Formula & System & Theory & Result \\
\hline
CHC(CF3)O adsorbed on Rh(100) & - & rev-vdW-DF2 & shortest C–Rh bond length between adsorbate and surface 1.99 angstrom; shortest O–Rh bond length between adsorbate and surface 2.08 angstrom; intra-adsorbate C–H bond length 1.10 angstrom; longest intra-adsorbate C-C bond length 1.53 angstrom; intra-adsorbate C–O bond length 1.35 angstrom; maximum C-F bond length within the adsorbate 1.36 angstrom \\
CH$_{3}$ on the Al/Rh-terminated RhAl(110) surface at an initial Rh adatom coverage of 15.8 nm⁻² & supercell area of 1.01 nm² & rev-vdW-DF2 & shortest C–Rh bond length between adsorbate and surface 2.18 angstrom; shortest H–Rh bond length between adsorbate and surface 2.02 angstrom; maximum C-H bond length within the adsorbate 1.14 angstrom \\